Calculated properties

We ran r2SCAN+rVV10 on the Mn_Hf defect in c-hafnium(IV) nitride (1 in 12) (remark: doubtful: the moment doesn't fit the electron count, so bands are partly filled on this k-mesh) and found that its net spin moment of the cell is 3.913 μB and its largest spin moment on one atom is 3.494 μB.
We ran DFT (PBEsol) on the Ir_Pt defect in monoclinic platinum palladium fluoride PtPdF₅ in C2/c (1 in 4) (remark: doubtful) and found that its net spin moment of the cell is 0.388 μB.
We ran r2SCAN+rVV10 on a neutral Ge-on-S antisite (next to 1 Cr, 1 Cu and 2 Ge) in CuCrGeS4 in C2/m (28-atom cell) (remark: doubtful: the moment doesn't fit the electron count, so bands are partly filled on this k-mesh) and found that its net spin moment of the cell is 1.222 μB and its largest spin moment on one atom is 2.871 μB.
We ran mTASK on W substituting for V in wolframite-type InVO4 in P2/c (1 in 4) and found that its net spin moment of the cell is 1 μB and its largest spin moment on one atom is 0.615 μB.
We ran WC on the W_Y defect in thortveitite-type yttrium disilicate (1 in 6) and found that its net spin moment of the cell is 3 μB and its largest spin moment on one atom is 1.398 μB.
We ran EV93 on the In_Pt defect (next to 6 Se) in a sheet of ordered PtS₀.₅Se₁.₅ (1 in 12) (remark: doubtful: the moment doesn't fit the electron count, so bands are partly filled on this k-mesh) and found that its net spin moment of the cell is 0.792 μB and its largest spin moment on one atom is 0.087 μB.
We ran DFT (PBEsol) on the Vac_O⁰ defect (next to 2 Ti and 1 Zr) in tetragonal ordered Zr₀.₅Ti₀.₅O₂ in I4₁md (36-atom cell) and found that its net spin moment of the cell is 2 μB and its largest spin moment on one atom is 0.250 μB.
We ran DFT (PBEsol) on the Vac_Rh⁰ defect in cubic ScRhZn₄ intermetallic in F-43m (24-atom cell) (remark: doubtful) and found that its net spin moment of the cell is 0.938 μB.
We ran r2SCAN meta-GGA on the Cu_S⁰ defect in trigonal cesium copper sulfide CsCu₃S₂ in P-3m1 (36-atom cell) and found that its net spin moment of the cell is 1 μB and its largest spin moment on one atom is 0.147 μB.
We ran r2SCAN+rVV10 on Te substituting for Fe in LiLa2FeO6 in R-3 (1 in 4) (remark: not the ground state) and found that its net spin moment of the cell is 8 μB and its largest spin moment on one atom is 2.215 μB.
We ran vdW-DF2 on the Pb_Cu defect in cubic copper(I) tetracyanoborate in P-43m (1 in 4) and found that its net spin moment of the cell is 1 μB and its largest spin moment on one atom is 0.527 μB.
When the Vac_Zn⁰ defect (site 2 of 2) in orthorhombic ordered Mg₀.₅Zn₀.₅O in Cmmm (24-atom cell) is calculated with r2SCAN meta-GGA (remark: doubtful: the moment doesn't fit the electron count, so bands are partly filled on this k-mesh), the net spin moment of the cell is 1.75 μB and the largest spin moment on one atom is 0.220 μB.
We ran DFT (PBEsol) on Bi substituting for Mn in Cs2MnBr6 in Fm-3m (1 in 4) (remark: doubtful: the moment doesn't fit the electron count, so bands are partly filled on this k-mesh) and found that its net spin moment of the cell is 9.784 μB and its largest spin moment on one atom is 2.959 μB.
When the Sn_Sb defect in orthorhombic cesium lithium antimonide CsLi₂Sb in Pmmn (1 in 8) is calculated with MGGAC, the net spin moment of the cell is 1 μB and the largest spin moment on one atom is 0.298 μB.
We ran r2SCAN meta-GGA on Ca substituting for Zr in ZrO2 in Pca21 (25% Ca) and found that its net spin moment of the cell is 2 μB and its largest spin moment on one atom is 0.638 μB.
When Sb substituting for Se (site 4 of 6) in ZrSn4S4Se6 in P3m1 (1 in 18) is calculated with rVV10 (remark: doubtful: the moment doesn't fit the electron count, so bands are partly filled on this k-mesh), the net spin moment of the cell is 0.717 μB and the largest spin moment on one atom is 0.137 μB.
We ran DFT (PBEsol) on Ni substituting for Cu in Sr2CuO2At in R-3m (1 in 4) and found that its net spin moment of the cell is 1 μB and its largest spin moment on one atom is 0.790 μB.
We ran vdW-DF-C09 on Ti substituting for Ga in InGaAsSb in P3m1 (1 in 9) (remark: doubtful: the moment doesn't fit the electron count, so bands are partly filled on this k-mesh) and found that its net spin moment of the cell is 0.750 μB and its largest spin moment on one atom is 0.735 μB.
We ran r2SCAN meta-GGA on Sb substituting for Cd (site 4 of 4) in Cd4Zn3Te7 in Imm2 (1 in 8) and found that its net spin moment of the cell is 1 μB and its largest spin moment on one atom is 0.369 μB.
When the S_F defect (3-fold site) in orthorhombic potassium cadmium fluoride KCd₂F₅ in Immm (1 in 20) is calculated with DFT-LDA, the net spin moment of the cell is 1 μB and the largest spin moment on one atom is 0.587 μB.
We ran r2SCAN meta-GGA on the Sn_Fe defect in monoclinic lithium iron tungsten oxide LiFeW₂O₈ in C2/c (1 in 4) (remark: not the ground state) and found that its net spin moment of the cell is 14 μB and its largest spin moment on one atom is 3.920 μB.
We ran PBE0 on the Pd_Ge defect in rhombohedral GST124 in R3m (1 in 7) and found that its net spin moment of the cell is 2 μB and its largest spin moment on one atom is 0.575 μB.
When the Fᵢ⁰ defect in trigonal lithium strontium chromium fluoride LiSrCrF₆ in P312 (27-atom cell) is calculated with r2SCAN meta-GGA, the net spin moment of the cell is 8.001 μB and the largest spin moment on one atom is 2.846 μB.
We ran HSE12s on the Nb_Ru defect in monoclinic lithium silver ruthenium oxide LiAg₃Ru₂O₆ in C2/m (1 in 6) and found that its net spin moment of the cell is 9 μB and its largest spin moment on one atom is 1.414 μB.